Simulation summary

Within RPBE+U, a sheet of NiO8Cl2 is found to have a maximum atom-resolved spin moment of 1.840 Bohr magnetons.
iron nickel oxide (FeNi2O4) [Fd-3m, cubic] was studied in PBE+U, where its maximum atom-resolved spin moment equals 4.180 Bohr magnetons.
Cr2HfO5 [C2/c] was studied in r2SCAN, where its maximum atom-resolved spin moment equals 2.900 Bohr magnetons.
GdO [R3m] was studied in PBEsol, where its maximum atom-resolved spin moment equals 6.769 Bohr magnetons.